r2SCAN meta-GGA predicts that an O atom (bonded to 4 Zn at 1.88 to 2.26 Å) in amorphous phase of In-Ga-Zn-O with 5:1:6 cation stoichiometry (pristine, quenched model 5) (remark: such values missed their lab check; a learned potential made the glass) has a quadrupole coupling C_Q of ¹⁷O of 2.41 MHz and a field-gradient asymmetry η of 0.28.
LAK on r2SCAN geometries predicts that an O atom (bonded to 1 In, 1 Ga and 2 Zn; 3.66 Å from the defect) at interstitial H (charge -1; as a hydroxyl; nearest metals In at 2.4 Å, In at 2.6 Å, Zn at 2.6 Å, Zn at 2.8 Å and Ga at 2.9 Å) in a-InGaZnO4 (cooling rate 270 K/ps) (remark: such values missed their lab check; a learned potential made the glass; it may ionize in a larger cell; metals trap two of the electrons, and in HSE06 such forms are almost never as stable as charge +1; includes a lasting rearrangement of the glass) has a quadrupole coupling C_Q of ¹⁷O of -2.35 MHz.
HSE06 on r2SCAN geometries predicts that an O atom (bonded to 3 In and 1 Ga at 1.87 to 2.33 Å) in amorphous In-Ga oxide (In:Ga = 3:1) (defect-free, quenched sample 5) (remark: such values missed their lab check; a learned potential made the glass) has a quadrupole coupling C_Q of ¹⁷O of -2.64 MHz.
r2SCAN meta-GGA predicts that an O atom (bonded to 1 In, 1 Ga and 2 Zn at 1.87 to 2.57 Å) in amorphous phase of In-Ga-Zn-O with 2:1:2 cation stoichiometry (pristine, quenched model 6) (remark: such values missed their lab check; a learned potential made the glass) has a quadrupole coupling C_Q of ¹⁷O of -2.78 MHz and a field-gradient asymmetry η of 0.71.
r2SCAN meta-GGA gives an O atom (bonded to 2 In and 1 Ga at 1.86 to 2.18 Å) (the lower in coupling of 2 such) in amorphous In-Ga-Zn oxide (In:Ga:Zn = 3:1:1) (defect-free, quenched sample 5) (remark: such values missed their lab check; a learned potential made the glass) a quadrupole coupling C_Q of ¹⁷O of 4.88 MHz and a field-gradient asymmetry η of 0.27.
r2SCAN meta-GGA predicts that an O atom (bonded to 1 In and 2 Ga at 1.83 to 2.20 Å) in amorphous In-Ga mixed oxide with a molar In-to-Ga ratio of 1:5 (pristine, quenched model 7) (remark: such values missed their lab check; a learned potential made the glass) has a quadrupole coupling C_Q of ¹⁷O of 4.67 MHz and a field-gradient asymmetry η of 0.55.
r2SCAN meta-GGA predicts that an O atom (bonded to 1 In and 3 Zn; 2.95 Å from the defect) at two interstitial H from a split H2 (charge 0; as one H on metal and a hydroxyl; the metals nearest to either H are Zn at 1.6 Å, Zn at 1.7 Å, Zn at 2.5 Å, Zn at 2.5 Å and In at 2.7 Å) in amorphous In-Zn mixed oxide with a molar In-to-Zn ratio of 1:3 (remark: such values missed their lab check; a learned potential made the glass; includes a lasting rearrangement of the glass) has a quadrupole coupling C_Q of ¹⁷O of 2.82 MHz and a field-gradient asymmetry η of 0.11.
LAK on r2SCAN geometries gives an O atom (neighbours Ga at 1.77 Å (which has 4 O), Zn at 1.92 Å (4 O), Zn at 2.11 Å (4 O); 2.22 Å from the defect) at an O vacancy holding one H (charge +1; as H on metal; the missing O was bonded to 2 Ga and 2 Zn; nearest metals Zn at 1.8 Å, Ga at 1.9 Å, Ga at 2.4 Å, Zn at 2.4 Å and Ga at 3.5 Å) in amorphous In-Ga-Zn oxide (In:Ga:Zn = 1:3:6) (remark: such values missed their lab check; a learned potential made the glass) a quadrupole coupling C_Q of ¹⁷O of -3.93 MHz and a field-gradient asymmetry η of 0.77.
HSE06 on r2SCAN geometries predicts that an O atom (bonded to 2 Ga and 1 Zn; 3.20 Å from the defect) at an O vacancy holding one H (charge +1; as H on metal; the missing O was bonded to 2 Ga and 1 Zn; nearest metals Ga at 1.6 Å, Ga at 2.0 Å, Zn at 2.5 Å, Zn at 3.1 Å and Zn at 3.3 Å) in amorphous Ga-Zn mixed oxide with a molar Ga-to-Zn ratio of 1:1 (remark: such values missed their lab check; a learned potential made the glass) has a quadrupole coupling C_Q of ¹⁷O of -3.35 MHz.
r2SCAN meta-GGA predicts that an O atom (bonded to 1 In and 2 Zn; 3.01 Å from the defect) at an O vacancy holding two H (charge 0; as two H on metals; the missing O was bonded to 1 In, 1 Ga and 2 Zn; nearest metals Ga at 1.8 Å, Zn at 2.1 Å, In at 2.4 Å, Zn at 2.6 Å and Ga at 3.3 Å) in amorphous phase of In-Ga-Zn-O with 1:1:4 cation stoichiometry (remark: such values missed their lab check; a learned potential made the glass) has a quadrupole coupling C_Q of ¹⁷O of 5.58 MHz and a field-gradient asymmetry η of 0.60.
r2SCAN meta-GGA gives an O atom (bonded to 3 In and 1 Zn; 3.70 Å from the defect) at an O vacancy holding one H (charge -1; as H on metal; the missing O was bonded to 4 In; nearest metals In at 1.8 Å, In at 1.9 Å, In at 2.1 Å, In at 2.8 Å and Ga at 3.7 Å) in amorphous In-Ga-Zn oxide (In:Ga:Zn = 5:1:3) (remark: such values missed their lab check; a learned potential made the glass; it may ionize in a larger cell; metals trap two of the electrons, and in HSE06 such forms are almost never as stable as charge +1) a quadrupole coupling C_Q of ¹⁷O of -1.00 MHz and a field-gradient asymmetry η of 0.76.
HSE06 on r2SCAN geometries predicts that an O atom (of a hydroxyl; neighbours Zn at 1.98 Å (which has 4 O), Zn at 2.01 Å (4 O), Zn at 2.07 Å (4 O); H at 0.982 Å; 0.98 Å from the defect) at two interstitial H from a split H2 (charge 0; as one H on metal and a hydroxyl; the metals nearest to either H are Zn at 1.7 Å, Zn at 1.7 Å, Zn at 2.3 Å, Zn at 2.4 Å and Zn at 2.6 Å) in amorphous In-Zn mixed oxide with a molar In-to-Zn ratio of 1:5 (remark: such values missed their lab check; a learned potential made the glass) has a quadrupole coupling C_Q of ¹⁷O of -5.25 MHz and a field-gradient asymmetry η of 0.62.
r2SCAN meta-GGA predicts that an O atom (bonded to 3 In; 3.03 Å from the defect) at an O vacancy (charge 0; the missing O was bonded to 2 In and 2 Ga; nearest metals In at 2.0 Å, Ga at 2.0 Å, Ga at 2.4 Å, In at 2.9 Å and In at 3.4 Å) in amorphous In-Ga mixed oxide with a molar In-to-Ga ratio of 1:1 (remark: such values missed their lab check; a learned potential made the glass) has a quadrupole coupling C_Q of ¹⁷O of 4.38 MHz and a field-gradient asymmetry η of 0.57.
HSE06 on r2SCAN geometries gives an O atom (bonded to 1 In and 2 Ga at 1.83 to 2.35 Å) in amorphous phase of In-Ga-Zn-O with 1:4:1 cation stoichiometry (pristine, quenched model 5) (remark: such values missed their lab check; a learned potential made the glass; the sign means little, as η is near 1) a quadrupole coupling C_Q of ¹⁷O of -4.63 MHz.
HSE06 on r2SCAN geometries predicts that an O atom (bonded to 4 In at 2.25 to 2.40 Å) in amorphous In-Ga-Zn oxide (In:Ga:Zn = 10:1:1) (defect-free, quenched sample 6) (remark: such values missed their lab check; a learned potential made the glass) has a quadrupole coupling C_Q of ¹⁷O of -3.30 MHz.
HSE06 on r2SCAN geometries gives an O atom (bonded to 2 In and 1 Ga; to 3 In and 1 Ga without the defect; 2.24 Å from the defect) at an O vacancy (charge +2; the missing O was bonded to 1 In and 2 Ga; nearest metals Ga at 2.1 Å, In at 2.1 Å, Ga at 2.2 Å, Ga at 2.6 Å and Ga at 3.4 Å) in amorphous In-Ga mixed oxide with a molar In-to-Ga ratio of 1:2 (remark: such values missed their lab check; a learned potential made the glass) a quadrupole coupling C_Q of ¹⁷O of 3.89 MHz.
LAK on r2SCAN geometries gives an O atom (bonded to 4 In; 2.98 Å from the defect) at an O vacancy (charge 0; the missing O was bonded to 3 In; nearest metals In at 1.7 Å, In at 2.3 Å, In at 2.5 Å, In at 3.0 Å and In at 3.2 Å) in amorphous In-Zn mixed oxide with a molar In-to-Zn ratio of 2:1 (remark: such values missed their lab check; a learned potential made the glass; the structure isn't a minimum in HSE06) a quadrupole coupling C_Q of ¹⁷O of -2.39 MHz.
LAK on r2SCAN geometries gives an O atom (bonded to 2 In, 1 Ga and 1 Zn; 2.75 Å from the defect) at an O vacancy holding one H (charge -1; as H on metal; the missing O was bonded to 2 In, 1 Ga and 1 Zn; nearest metals Ga at 1.6 Å, In at 2.1 Å, In at 2.2 Å, Zn at 2.9 Å and Zn at 3.0 Å) in amorphous phase of In-Ga-Zn-O with 3:2:1 cation stoichiometry (remark: such values missed their lab check; a learned potential made the glass; it may ionize in a larger cell; metals trap two of the electrons, and in HSE06 such forms are almost never as stable as charge +1) a quadrupole coupling C_Q of ¹⁷O of -3.60 MHz.
r2SCAN meta-GGA predicts that an O atom (bonded to 2 Ga and 1 Zn; 3.14 Å from the defect) at an O vacancy holding one H (charge +1; as H on metal; the missing O was bonded to 3 Ga; nearest metals Ga at 1.8 Å, Ga at 1.8 Å, Ga at 2.0 Å, Zn at 2.9 Å and Ga at 3.0 Å) in amorphous Ga-Zn mixed oxide with a molar Ga-to-Zn ratio of 5:1 (remark: such values missed their lab check; a learned potential made the glass) has a quadrupole coupling C_Q of ¹⁷O of 5.76 MHz and a field-gradient asymmetry η of 0.25.
HSE06 on r2SCAN geometries gives an O atom (neighbours Ga at 1.91 Å (which has 4 O), Zn at 1.96 Å (4 O), Zn at 2.11 Å (4 O), In at 2.20 Å (5 O); 2.18 Å from the defect) at an O vacancy (charge +2; the missing O was bonded to 3 Ga and 1 Zn; nearest metals Ga at 2.1 Å, Ga at 2.3 Å, Ga at 2.3 Å, Zn at 2.4 Å and Ga at 3.0 Å) in amorphous phase of In-Ga-Zn-O with 1:3:2 cation stoichiometry (remark: such values missed their lab check; a learned potential made the glass) a quadrupole coupling C_Q of ¹⁷O of -2.46 MHz and a field-gradient asymmetry η of 0.89.
r2SCAN meta-GGA predicts that an O atom (bonded to 3 In and 1 Zn; 3.39 Å from the defect) at interstitial H (charge +1; as a hydroxyl; nearest metals In at 2.5 Å, In at 2.6 Å, In at 2.6 Å, In at 2.7 Å and Ga at 2.8 Å) in amorphous phase of In-Ga-Zn-O with 4:1:1 cation stoichiometry (remark: such values missed their lab check; a learned potential made the glass) has a quadrupole coupling C_Q of ¹⁷O of 1.69 MHz and a field-gradient asymmetry η of 0.54.
HSE06 on r2SCAN geometries gives an O atom (bonded to 2 In and 2 Zn at 2.09 to 2.17 Å) in amorphous In-Zn oxide (In:Zn = 5:1) (defect-free, quenched sample 3) (remark: such values missed their lab check; a learned potential made the glass) a quadrupole coupling C_Q of ¹⁷O of 3.29 MHz.
HSE06 on r2SCAN geometries predicts that an O atom (bonded to 1 In and 2 Zn; 3.73 Å from the defect) at interstitial H (charge -1; as a hydroxyl; nearest metals Zn at 2.4 Å, Zn at 2.5 Å, Ga at 2.5 Å, In at 2.8 Å and Ga at 3.0 Å) in amorphous In-Ga-Zn oxide (In:Ga:Zn = 2:1:3) (remark: such values missed their lab check; a learned potential made the glass; metals trap two of the electrons, and in HSE06 such forms are almost never as stable as charge +1; includes a lasting rearrangement of the glass) has a quadrupole coupling C_Q of ¹⁷O of 5.52 MHz.
HSE06 on r2SCAN geometries predicts that an O atom (bonded to 3 Ga; 3.16 Å from the defect) at interstitial H (charge -1; as a hydroxyl; nearest metals Ga at 2.5 Å, Zn at 2.6 Å, Ga at 2.7 Å, Zn at 2.7 Å and Zn at 2.9 Å) in amorphous Ga-Zn mixed oxide with a molar Ga-to-Zn ratio of 2:1 (remark: such values missed their lab check; a learned potential made the glass; metals trap two of the electrons; includes a lasting rearrangement of the glass) has a quadrupole coupling C_Q of ¹⁷O of 5.88 MHz.
r2SCAN meta-GGA gives an O atom (bonded to 3 In and 1 Ga at 2.10 to 2.29 Å) in amorphous In-Ga mixed oxide with a molar In-to-Ga ratio of 2:1 (pristine, quenched model 5) (remark: such values missed their lab check; a learned potential made the glass; the sign means little, as η is near 1) a quadrupole coupling C_Q of ¹⁷O of -1.93 MHz and a field-gradient asymmetry η of 0.94.
HSE06 on r2SCAN geometries gives an O atom (neighbours Ga at 1.86 Å (which has 4 O), Zn at 2.15 Å (5 O), In at 2.19 Å (5 O), In at 2.23 Å (6 O); 3.33 Å from the defect) at an O vacancy (charge 0; the missing O was bonded to 2 In and 2 Ga; nearest metals Ga at 1.7 Å, In at 1.9 Å, Ga at 2.6 Å, In at 2.7 Å and Ga at 3.6 Å) in amorphous In-Ga-Zn oxide (In:Ga:Zn = 2:3:1) (remark: such values missed their lab check; a learned potential made the glass) a quadrupole coupling C_Q of ¹⁷O of -2.94 MHz and a field-gradient asymmetry η of 0.38.
HSE06 on r2SCAN geometries predicts that an O atom (bonded to 3 In; 3.44 Å from the defect) at an O vacancy (charge +2; the missing O was bonded to 2 In and 1 Ga; nearest metals In at 2.0 Å, In at 2.3 Å, Ga at 2.5 Å, In at 3.1 Å and In at 3.4 Å) in amorphous phase of In-Ga-Zn-O with 2:1:1 cation stoichiometry (remark: such values missed their lab check; a learned potential made the glass; includes a lasting rearrangement of the glass) has a quadrupole coupling C_Q of ¹⁷O of 4.94 MHz.